Within r2SCAN+rVV10, ZrO₂ (Pca2₁) doped with Ti at 12.5% of the cation sublattice (film constrained in plane to the (001) net of the polar phase, biaxially strained by 0%, own lowest-energy orientation, alloy modeled by one Zr₂₈Ti₄O₆₄ SQS) (remark: not checked against measurements) is found to have a smallest pseudocubic lattice constant of 5.017 angstrom, a bpc (apc ≤ bpc ≤ cpc) of 5.057 angstrom and a longest pseudocubic lattice parameter of 5.260 angstrom.
Within r2SCAN, tetragonal (P42/nmc) ZrO2 with Y on 3.12% of the cation sites and H on 1.56% of the anion sites (stress-free, one quasi-random Zr31YO63H cell) (remark: not checked against measurements) is found to have a smallest pseudocubic lattice constant of 5.099 angstrom, a bpc (apc ≤ bpc ≤ cpc) of 5.099 angstrom and a longest pseudocubic lattice parameter of 5.228 angstrom.
ZrO₂, tetragonal, S.G. P42/nmc, cation sites 12.5% Sc and 6.25% W (cell and ions relaxed to zero stress, single Zr₂₆Sc₄W₂O₆₄ SQS cell) was studied in r2SCAN (remark: not checked against measurements), where its smallest pseudocubic lattice constant equals 5.078 angstrom, its bpc (apc ≤ bpc ≤ cpc) equals 5.097 angstrom and its longest pseudocubic lattice parameter equals 5.231 angstrom.
Within r2SCAN+rVV10, Pbca-type antipolar ZrO₂ with a cation-site Al fraction of 6.25% and a compensating O-site vacancy fraction of 1.56%, dopants filled successively into adjacent cation planes normal to the polar-phase c axis (Zr₃₀Al₂O₆₃ periodic cell, no epitaxial constraint, relaxed lattice) (remark: not checked against measurements) is found to have a smallest pseudocubic lattice constant of 5.019 angstrom, a bpc (apc ≤ bpc ≤ cpc) of 5.066 angstrom and a longest pseudocubic lattice parameter of 5.228 angstrom.
Within PBEsol, HfO₂, tetragonal, S.G. P42/nmc, cation sites 3.12% Mg and 6.25% Nb (cell and ions relaxed to zero stress, single Hf₂₉Nb₂MgO₆₄ SQS cell) (remark: not checked against measurements) is found to have a smallest pseudocubic lattice constant of 5.039 angstrom, a bpc (apc ≤ bpc ≤ cpc) of 5.042 angstrom and a longest pseudocubic lattice parameter of 5.177 angstrom.
Within r2SCAN, the antipolar Pbca phase of HfO₂ with Be substituted on 3.12% of the cation sites and 1.56% of the O sites vacant for charge compensation (film constrained in plane to the (001) net of the polar phase, biaxially strained by 0%, own lowest-energy orientation, alloy modeled by one Hf₃₁BeO₆₃ SQS) (remark: not checked against measurements) is found to have a smallest pseudocubic lattice constant of 5.014 angstrom, a bpc (apc ≤ bpc ≤ cpc) of 5.045 angstrom and a longest pseudocubic lattice parameter of 5.248 angstrom.
Within r2SCAN+rVV10, HfO₂ in the antipolar Pbca structure, dual-substituted on the cation sublattice with 3.12% Mg and 3.12% Mo (cell and ions relaxed to zero stress, single Hf₃₀MgMoO₆₄ SQS cell) (remark: not checked against measurements) is found to have a smallest pseudocubic lattice constant of 4.983 angstrom, a bpc (apc ≤ bpc ≤ cpc) of 5.043 angstrom and a longest pseudocubic lattice parameter of 5.209 angstrom.
Within r2SCAN+rVV10, the antipolar Pbca phase of ZrO₂ with Gd substituted on 12.5% of the cation sites and 3.12% of the O sites vacant for charge compensation (film constrained in plane to the (001) net of the polar phase, biaxially strained by 0%, own lowest-energy orientation, alloy modeled by one Zr₂₈Gd₄O₆₂ SQS) (remark: not checked against measurements) is found to have a smallest pseudocubic lattice constant of 5.110 angstrom, a bpc (apc ≤ bpc ≤ cpc) of 5.144 angstrom and a longest pseudocubic lattice parameter of 5.293 angstrom.
Within LDA, m-Hf₀.₅Zr₀.₅O₂ in P21/c with Se replacing anions on 6.25% of anion sites (cell and ions relaxed to zero stress, single Hf₁₆Zr₁₆O₆₀Se₄ SQS cell) (remark: not checked against measurements) is found to have a smallest pseudocubic lattice constant of 5.156 angstrom, a bpc (apc ≤ bpc ≤ cpc) of 5.196 angstrom and a longest pseudocubic lattice parameter of 5.246 angstrom.
Within LDA, the antipolar Pbca phase of Hf₀.₂₅Zr₀.₇₅O₂ with Sr substituted on 3.12% of the cation sites and 1.56% of the O sites vacant for charge compensation (cell and ions relaxed to zero stress, single Zr₂₄Hf₇SrO₆₃ SQS cell) (remark: not checked against measurements) is found to have a smallest pseudocubic lattice constant of 4.983 angstrom, a bpc (apc ≤ bpc ≤ cpc) of 5.049 angstrom and a longest pseudocubic lattice parameter of 5.214 angstrom.
Within r2SCAN, ZrO₂ in the antipolar Pbca structure, dual-substituted on the cation sublattice with 6.25% La and 6.25% Ta (film constrained in plane to the (001) net of the polar phase, biaxially strained by +2%, own lowest-energy orientation, alloy modeled by one Zr₂₈La₂Ta₂O₆₄ SQS) (remark: not checked against measurements) is found to have a smallest pseudocubic lattice constant of 4.996 angstrom, a bpc (apc ≤ bpc ≤ cpc) of 5.210 angstrom and a longest pseudocubic lattice parameter of 5.415 angstrom.
Within HSE06, t-HfO₂:Pr (P42/nmc) with 18.8% Pr on the cation sublattice and 4.69% charge-compensating V_O on the O sublattice (cell and ions relaxed to zero stress, single Hf₂₆Pr₆O₆₁ SQS cell) (remark: not checked against measurements; the tetragonal cell is distorted, and is tetragonal only on average; nearer to cubic than to tetragonal) is found to have a smallest pseudocubic lattice constant of 5.168 angstrom, a bpc (apc ≤ bpc ≤ cpc) of 5.178 angstrom and a longest pseudocubic lattice parameter of 5.201 angstrom.
antipolar orthorhombic (Pbca) HfO2 with Si on 6.25% of the cation sites and Sn on 6.25% of the cation sites (stress-free, one quasi-random Hf28Si2Sn2O64 cell) was studied in PBEsol (remark: not checked against measurements), where its smallest pseudocubic lattice constant equals 4.971 angstrom, its bpc (apc ≤ bpc ≤ cpc) equals 5.046 angstrom and its longest pseudocubic lattice parameter equals 5.183 angstrom.
Within PBEsol, the polar Pca2₁ phase of Hf₀.₅Zr₀.₅O₂ with 6.25 cat.% Lu and compensating vacancies on 1.56% of O sites (film constrained in plane to the (001) net of the polar phase, biaxially strained by 0%, own lowest-energy orientation, alloy modeled by one Hf₁₅Zr₁₅Lu₂O₆₃ SQS) (remark: not checked against measurements) is found to have a smallest pseudocubic lattice constant of 5.045 angstrom, a bpc (apc ≤ bpc ≤ cpc) of 5.079 angstrom and a longest pseudocubic lattice parameter of 5.248 angstrom.
the non-polar Pbcn phase of Hf₀.₅Zr₀.₅O₂ with 12.5% of the cations replaced by Sc and 6.25% by W (cell and ions relaxed to zero stress, single Hf₁₃Zr₁₃Sc₄W₂O₆₄ SQS cell) was studied in r2SCAN (remark: not checked against measurements), where its smallest pseudocubic lattice constant equals 4.918 angstrom, its bpc (apc ≤ bpc ≤ cpc) equals 5.217 angstrom and its longest pseudocubic lattice parameter equals 5.733 angstrom.
the polar Pca2₁ phase of Hf₀.₅Zr₀.₅O₂ with 3.12 cat.% Be and compensating vacancies on 1.56% of O sites (film constrained in plane to the (111) net of the polar phase, biaxially strained by 0%, own lowest-energy orientation, alloy modeled by one Zr₁₆Hf₁₅BeO₆₃ SQS) was studied in PBEsol (remark: not checked against measurements), where its smallest pseudocubic lattice constant equals 5.040 angstrom, its bpc (apc ≤ bpc ≤ cpc) equals 5.069 angstrom and its longest pseudocubic lattice parameter equals 5.238 angstrom.
m-Hf₀.₅Zr₀.₅O₂ (space group P21/c) with substitutional Al at 3.12% of cation sites and H at 1.56% of anion sites (cell and ions relaxed to zero stress, single Zr₁₆Hf₁₅AlO₆₃H SQS cell) was studied in LDA (remark: not checked against measurements), where its smallest pseudocubic lattice constant equals 5.065 angstrom, its bpc (apc ≤ bpc ≤ cpc) equals 5.145 angstrom and its longest pseudocubic lattice parameter equals 5.235 angstrom.
P21/c HfO₂ with 12.5% of the cations replaced by La, charge-balanced by O vacancies at 3.12% site concentration (film constrained in plane to the (001) net of the polar phase, biaxially strained by +2%, own lowest-energy orientation, alloy modeled by one Hf₂₈La₄O₆₂ SQS) was studied in r2SCAN+rVV10 (remark: not checked against measurements), where its smallest pseudocubic lattice constant equals 5.183 angstrom, its bpc (apc ≤ bpc ≤ cpc) equals 5.196 angstrom and its longest pseudocubic lattice parameter equals 5.374 angstrom.
HfO₂ with the monoclinic P21/c structure and dual cation substitution by Sr (3.12%) and W (3.12%) (cell and ions relaxed to zero stress, single Hf₃₀SrWO₆₄ SQS cell) was studied in HSE06 (remark: not checked against measurements), where its smallest pseudocubic lattice constant equals 5.142 angstrom, its bpc (apc ≤ bpc ≤ cpc) equals 5.184 angstrom and its longest pseudocubic lattice parameter equals 5.313 angstrom.
Hf₀.₅Zr₀.₅O₂ (Pca2₁) doped with Ti at 12.5% of the cation sublattice (film constrained in plane to the (001) net of the polar phase, biaxially strained by 0%, own lowest-energy orientation, alloy modeled by one Hf₁₄Zr₁₄Ti₄O₆₄ SQS) was studied in LDA (remark: not checked against measurements), where its smallest pseudocubic lattice constant equals 4.953 angstrom, its bpc (apc ≤ bpc ≤ cpc) equals 4.983 angstrom and its longest pseudocubic lattice parameter equals 5.171 angstrom.
m-ZrO₂ (space group P21/c) with substitutional Al at 3.12% of cation sites and Cl at 1.56% of anion sites (cell and ions relaxed to zero stress, single Zr₃₁AlO₆₃Cl SQS cell) was studied in PBEsol (remark: not checked against measurements), where its smallest pseudocubic lattice constant equals 5.136 angstrom, its bpc (apc ≤ bpc ≤ cpc) equals 5.199 angstrom and its longest pseudocubic lattice parameter equals 5.322 angstrom.
ZrO₂, tetragonal, S.G. P42/nmc, cation sites 3.12% Ge and 3.12% Ce (cell and ions relaxed to zero stress, single Zr₃₀GeCeO₆₄ SQS cell) was studied in LDA (remark: not checked against measurements), where its smallest pseudocubic lattice constant equals 5.047 angstrom, its bpc (apc ≤ bpc ≤ cpc) equals 5.047 angstrom and its longest pseudocubic lattice parameter equals 5.086 angstrom.
Within r2SCAN, the antipolar Pbca phase of HfO₂ with Ca substituted on 6.25% of the cation sites and 3.12% of the O sites vacant for charge compensation (film constrained in plane to the (001) net of the polar phase, biaxially strained by +2%, own lowest-energy orientation, alloy modeled by one Hf₃₀Ca₂O₆₂ SQS) (remark: not checked against measurements) is found to have a smallest pseudocubic lattice constant of 4.946 angstrom, a bpc (apc ≤ bpc ≤ cpc) of 5.135 angstrom and a longest pseudocubic lattice parameter of 5.362 angstrom.
Within LDA, m-Hf₀.₅Zr₀.₅O₂ (space group P21/c) with substitutional Sc at 6.25% of cation sites and H at 3.12% of anion sites (cell and ions relaxed to zero stress, single Hf₁₅Zr₁₅Sc₂O₆₂H₂ SQS cell) (remark: not checked against measurements) is found to have a smallest pseudocubic lattice constant of 5.072 angstrom, a bpc (apc ≤ bpc ≤ cpc) of 5.143 angstrom and a longest pseudocubic lattice parameter of 5.232 angstrom.
t-Hf₀.₅Zr₀.₅O₂:Sr (P42/nmc) with 6.25% Sr on the cation sublattice and 3.12% charge-compensating V_O on the O sublattice (film constrained in plane to the (001) net of the polar phase, biaxially strained by +2%, own lowest-energy orientation, alloy modeled by one Hf₁₅Zr₁₅Sr₂O₆₂ SQS) was studied in r2SCAN (remark: not checked against measurements; the tetragonal cell is distorted, and is tetragonal only on average), where its smallest pseudocubic lattice constant equals 5.069 angstrom, its bpc (apc ≤ bpc ≤ cpc) equals 5.159 angstrom and its longest pseudocubic lattice parameter equals 5.396 angstrom.
Within r2SCAN+rVV10, m-ZrO₂ (space group P21/c) with substitutional Sc at 3.12% of cation sites and H at 1.56% of anion sites (cell and ions relaxed to zero stress, single Zr₃₁ScO₆₃H SQS cell) (remark: not checked against measurements) is found to have a smallest pseudocubic lattice constant of 5.133 angstrom, a bpc (apc ≤ bpc ≤ cpc) of 5.220 angstrom and a longest pseudocubic lattice parameter of 5.298 angstrom.
Within r2SCAN, Hf₀.₅Zr₀.₅O₂ in the antipolar Pbca structure, dual-substituted on the cation sublattice with 12.5% La and 6.25% W (cell and ions relaxed to zero stress, single Hf₁₃Zr₁₃La₄W₂O₆₄ SQS cell) (remark: not checked against measurements) is found to have a smallest pseudocubic lattice constant of 5.115 angstrom, a bpc (apc ≤ bpc ≤ cpc) of 5.156 angstrom and a longest pseudocubic lattice parameter of 5.312 angstrom.
monoclinic (P21/c) ZrO2 with Ca on 6.25% of the cation sites and Mo on 6.25% of the cation sites (stress-free, one quasi-random Zr28Ca2Mo2O64 cell) was studied in LDA (remark: not checked against measurements), where its smallest pseudocubic lattice constant equals 5.084 angstrom, its bpc (apc ≤ bpc ≤ cpc) equals 5.187 angstrom and its longest pseudocubic lattice parameter equals 5.226 angstrom.
Within r2SCAN+rVV10, polar orthorhombic (Pca21) HfO2 with Mg on 6.25% of the cation sites and compensating vacancies on 3.12% of the O sites (clamped to the polar phase's (111) plane at 0% biaxial strain, in its own lowest orientation, one quasi-random Hf30Mg2O62 cell) (remark: not checked against measurements) is found to have a smallest pseudocubic lattice constant of 5.028 angstrom, a bpc (apc ≤ bpc ≤ cpc) of 5.047 angstrom and a longest pseudocubic lattice parameter of 5.214 angstrom.
Within r2SCAN, polar orthorhombic (Pca21) Hf0.5Zr0.5O2 with Mg on 3.12% of the cation sites and compensating vacancies on 1.56% of the O sites (clamped to the polar phase's (001) plane at +1% biaxial strain, in its own lowest orientation, one quasi-random Zr16Hf15MgO63 cell) (remark: not checked against measurements) is found to have a smallest pseudocubic lattice constant of 5.029 angstrom, a bpc (apc ≤ bpc ≤ cpc) of 5.100 angstrom and a longest pseudocubic lattice parameter of 5.310 angstrom.
Within r2SCAN, the antipolar Pbca phase of Hf₀.₂₅Zr₀.₇₅O₂ with Sc substituted on 12.5% of the cation sites and 3.12% of the O sites vacant for charge compensation (cell and ions relaxed to zero stress, single Zr₂₁Hf₇Sc₄O₆₂ SQS cell) (remark: not checked against measurements) is found to have a smallest pseudocubic lattice constant of 5.046 angstrom, a bpc (apc ≤ bpc ≤ cpc) of 5.115 angstrom and a longest pseudocubic lattice parameter of 5.222 angstrom.
Y-doped Pbcn HfO₂ (6.25 cat.% Y) with compensating O vacancies on 1.56% of O sites (film constrained in plane to the (111) net of the polar phase, biaxially strained by +3%, own lowest-energy orientation, alloy modeled by one Hf₃₀Y₂O₆₃ SQS) was studied in PBEsol (remark: not checked against measurements), where its smallest pseudocubic lattice constant equals 5.043 angstrom, its bpc (apc ≤ bpc ≤ cpc) equals 5.214 angstrom and its longest pseudocubic lattice parameter equals 5.545 angstrom.